compound; space group; system; theory; remark; result
α-PbO2-type germania; Pbcn, orthorhombic; germanium interstitial (Ge_i), at the allowed chemical potentials that minimize its formation energy; r²SCAN with HSE06 band edges; further charges may be stable; formation energy (EF = Eg/2) 1.55 eV
Ba5SrO6; C2/m, monoclinic; chlorine-on-oxygen substitution (Cl_O), lattice site 8j, frac. coords. 0.24 0.34 0.74, grown under conditions where the defect forms most readily; r²SCAN with HSE06 band edges; further charges may be stable; "defect formation energy at the valence band maximum (q = +1) -2.34 eV; defect formation energy at the valence band maximum (q = 0) 1.13 eV"